- Hf4CN3 in P4/mmm: PBEsol E_form -1.69 eV per atom
- KCaVO4 in Cc: HSE06 E_form -2.64 eV per atom
- Zr3W3Sb4Te10 in R3m, no. 160: r2SCAN+rVV10 E_form -0.36 eV per atom
- ordered CdSe0.5S0.5 in P-4m2, no. 115: r2SCAN E_form -0.78 eV per atom
- Ti4Os3 in R-3, no. 148: r2SCAN E_form -0.70 eV per atom
- YSc3B8 in P6/mmm, no. 191: r2SCAN E_form -0.83 eV per atom
- Ca2YNi in Cmcm, no. 63: r2SCAN E_form -0.17 eV per atom
- ZrN in P-3m1, no. 164: r2SCAN+rVV10 E_form -1.99 eV per atom [observed: ZrN (B1, Fm-3m): formation enthalpy -365.5 kJ/mol, or -1.894 eV/atom]
- Cu3In2CrO6 in P6_3/mcm, no. 193: r2SCAN+U E_form -1.51 eV per atom
- CaBi2Mg2Si3O12 in I4_1/acd, no. 142: HSE06 E_form -2.52 eV per atom
- Bi2S3 in R-3m, no. 166: r2SCAN+rVV10 E_form -0.42 eV per atom [observed: Bi2S3 (Pnma): formation enthalpy -34.2 kcal/mol (298 K)]
- YIr2O6 in P-31m, no. 162: r2SCAN E_form -1.66 eV per atom
- Y2GeO5 in C2/m, no. 12: r2SCAN E_form -3.12 eV per atom
- BaTeF6 in Cm, no. 8: r2SCAN E_form -2.99 eV per atom
- AcBi2 in Cmce, no. 64: r2SCAN+rVV10 E_form -0.85 eV per atom
- La2GeP2O2 in P-4m2, no. 115: r2SCANh E_form -2.13 eV per atom
- ScIn(OCN)2(OH)4 in P1: HSE06 E_form -1.28 eV per atom
- BaWO3F2 in Pm, no. 6: r2SCAN E_form -3.10 eV per atom
- CuRhSe4 in P2_1/c, no. 14: r2SCAN E_form -0.34 eV per atom
- Mg2Ti2XeF14 in P-1, no. 2: r2SCAN E_form -3.26 eV per atom
- InSbSi2Se6 in P-31c: r2SCAN+rVV10 E_form -0.49 eV per atom
- La3AgIn2Se8 in I-42d, no. 122: r2SCAN E_form -1.50 eV per atom
- Hg2Ni3TeO8 in C2/m, no. 12: r2SCAN+U E_form -1.01 eV per atom
- Zr2Nb5Pb in P4/mmm, no. 123: r2SCAN E_form -0.04 eV per atom